Computed values

crystal & space group & case & method & remark & surface energy [J/m²] \\
\hline
(100) ordered AlP0.8Sb0.2 surface & I-4 & slab thickness = 8.8 Å & rev-vdW-DF2 & doubtful: it includes the strain energy of another functional's geometry & 1.60 \\
(010) BiSb3Te6 surface & P21/m & slab thickness = 8.5 Å & r²SCAN & doubtful: it includes the strain energy of another functional's geometry & 0.20 \\
Ni2HfGe2 & I4/mmm & (100) surface, 3.8 Å film & HISS & doubtful: it includes the strain energy of another functional's geometry & 1.79 \\
(11-20) InGa2BAs4 surface & R3m & slab thickness = 3.9 Å & r²SCAN & - & 0.36 \\
(11-20) NaCd4P3 surface & R-3m & slab thickness = 6.5 Å & PBEsol & - & 0.64 \\
(100) CoGe surface & Pnma & slab thickness = 13.4 Å & BEEF-vdW & doubtful: it includes the strain energy of another functional's geometry & 1.99 \\
(100) ordered Mg0.5Hg0.5Se surface & Pna21 & slab thickness = 14.8 Å & LDA & doubtful: it includes the strain energy of another functional's geometry & 0.37 \\
IrPd2Te6 & P-31m & (10-10) surface, 12.3 Å film & PBEsol & - & 0.74 \\
(111) Hf3Si surface & Pm-3m & slab thickness = 12.2 Å & GAM & doubtful: it includes the strain energy of another functional's geometry & 2.04 \\
purple plague (AuAl2) & Fm-3m & (311) surface, 9.1 Å film & HSE06 & doubtful: it includes the strain energy of another functional's geometry & 1.63 \\
La4Zn2In & R-3m & (10-11) surface, 8.9 Å film & HSE06 & doubtful: it includes the strain energy of another functional's geometry & 0.82 \\
(001) ZrTa5Mo6 surface & Immm & slab thickness = 13.6 Å & EAM (force field) & - & 2.21 \\
(110) DyAl surface & Pm-3m & slab thickness = 10.1 Å & MACE-MPA-0 (machine-learned potential) & - & 1.01 \\
(10-10) RhIn2 surface & P-62m & slab thickness = 19.2 Å & N12 & doubtful: it includes the strain energy of another functional's geometry & 1.09 \\
(110) Ti2Fe surface & I4/mmm & slab thickness = 10.4 Å & EAM (force field) & - & 1.62 \\
LaRu2GeN & Cmcm & (100) surface, 7.9 Å film & HSEsol & doubtful: it includes the strain energy of another functional's geometry & 1.94 \\
Pt7Ag2 & P-31m & (0001) surface, 20.7 Å film & rev-vdW-DF2 & doubtful: it includes the strain energy of another functional's geometry & 1.70 \\
HfPd4Al3 & R-3m & (11-20) surface, 11.0 Å film & HSE06 & doubtful: it includes the strain energy of another functional's geometry & 1.36 \\
(101) Ag2HgI4 surface & I-42m & slab thickness = 11.3 Å & r²SCAN & - & 0.11 \\
(110) NbAu4Ag surface & P4/mmm & slab thickness = 4.1 Å & r²SCAN & - & 1.28 \\
(100) SrNi2P2 surface & I4/mmm & slab thickness = 15.6 Å & LDA & doubtful: it includes the strain energy of another functional's geometry & 1.25 \\
Sc4RuPd3 & P4/mmm & (110) surface, 4.5 Å film & r²SCAN & - & 1.48 \\
(100) CeIrGe3 surface & I4mm & slab thickness = 4.4 Å & PBEsol & - & 1.17 \\
(110) Au4Sn2Bi3 surface & C2/m & slab thickness = 7.9 Å & PBEsol & - & 0.51 \\
Sc3Zn2Ga & P-3m1 & (11-20) surface, 9.3 Å film & LDA & doubtful: it includes the strain energy of another functional's geometry & 1.56 \\
HfTiBi & Pnma & (100) surface, 10.9 Å film & PBEsol & - & 1.81 \\
(110) IrPt8 surface & I4/mmm & slab thickness = 11.7 Å & PBEsol & - & 2.19 \\
(010) Ag2TlAsS4 surface & I222 & slab thickness = 13.6 Å & HSE06 & doubtful & 0.13 \\
(110) Li2CdGe surface & Fm-3m & slab thickness = 6.7 Å & r²SCAN+rVV10 & doubtful: it includes the strain energy of another functional's geometry & 0.81 \\
(10-10) La2Zn3Al6 surface & P-62m & slab thickness = 13.4 Å & r²SCAN+SOC & - & 1.35 \\
(001) CsBeF3 surface & P212121 & slab thickness = 19.4 Å & PBEsol & - & 0.12 \\
Sc6As2S & C2/m & (010) surface, 7.4 Å film & PBEsol & - & 1.49 \\